Simulation summary

crystal  space group  expt.  functional  remark  formation energy [eV/atom]
HfPo  Fm-3m  -  RPA@r2SCAN  -  0.2
InGa2BP4  R3m  -  optB88-vdW  -  -0.1
Ag2CdGeS2Se2  Fmm2  -  r2SCAN+D3(BJ)  doubtful: it includes the strain energy of another functional's geometry  -0.4
CaInGaTe4  I-4  -  PBEsol  -  -0.6
NaPtO6I  P312  -  PBEsol  -  -0.8
Rb2CuVCl6  P-3m1  -  LDA  doubtful: it includes the strain energy of another functional's geometry  -1.5
PbRhO3  P63/mmc  -  MS-B86bl  doubtful: it includes the strain energy of another functional's geometry  -0.6
SrCaZnS3  Cmcm  -  r²SCAN  -  -1.9
TaRh  P21/m  -  HSE06  -  -0.6
MgBe7S5Se3  P3m1  -  r2SCAN+rVV10  -  -1.2
BaMgSi  P63/mmc  -  LDA  doubtful: it includes the strain energy of another functional's geometry  -0.3
In5N2As2Sb  R3m  -  r2SCAN+D3(BJ)  doubtful: it includes the strain energy of another functional's geometry  0.0
Ga2AlNSb2  P3m1  -  HSE06  doubtful: it includes the strain energy of another functional's geometry  0.1
LuBiO3  R3c  -  r²SCAN  -  -2.5
ScIr2Cd  Fm-3m  -  r²SCAN  -  -0.5
ordered ScAs0.5Sb0.5  R-3m  -  RPA@r2SCAN  -  -1.3
Nb3As2  P4/m  -  BEEF-vdW  -  -0.5
orthorhombic indium(III) tungstate  -  -  r²SCAN  -  -2.2
Zr8Ir5RhPd2  Cm  -  vdW-DF2  doubtful: it includes the strain energy of another functional's geometry  -0.8
RbCuGeF6  P312  -  LDA  -  -2.6
VSn2O6  P42/mnm  -  PBEsol  not the ground state  -2.0
Ce4Pt3Au  Pmm2  -  PBEsol  -  -0.9
ordered Mg0.5Zn0.5SnAs2  Ama2  -  r²SCAN  -  -0.3
AuAl  P2_1/m  AuAl (β): formation enthalpy -0.401 eV/atom  OFR2  -  -0.4
FePt6Cd  P4/mmm  -  rSCAN  doubtful: it includes the strain energy of another functional's geometry  -0.3
NaFeF6  R-3  -  PBEsol  -  -2.1
FePt2Rh  I-4m2  -  r²SCAN  doubtful  -0.2
ReNi7  P-6m2  -  PBEsol  -  0.0
PbB2HfO6  R-3  -  HSE06  -  -2.7
Sr3PtAl2InSi2  Amm2  -  LDA  doubtful: it includes the strain energy of another functional's geometry  -0.6
La2Ni4InSi3  P-4m2  -  MACE-MPA-0 (machine-learned potential)  -  -0.7
Mn3Pd5  P2/m  -  BEEF-vdW  doubtful: it includes the strain energy of another functional's geometry  -0.3